First-principles data

Crystal	System	Theory	Remark	Result
an O vacancy near the interface of amorphous ZrO2 on amorphous Al2O3	4.2 Å into the amorphous ZrO2 from interface 1, at a site bonded to 3 Zr	TASK	one site in one model; a nearby site is lower; a lower state of another sort isn't counted; a lower structure may be missing; the same calculation in HSE06 missed its lab check	(+2/+1) charge transition level above the VBM of amorphous ZrO2 3.57 eV
H interstitial near the amorphous ZrO2/amorphous SiO2 interface	site in a-SiO2 at 0.8 Å from interface no. 1, bound to 1 O in the +1 state and to 1 Zr in the -1 state	r2SCAN	one site in one model; includes a wider rearrangement of the stack; not converged with the cell's size; its depth differs with its charge; the same calculation in HSE06 missed its lab check	(+1/-1) charge transition level above the VBM of amorphous ZrO2 2.83 eV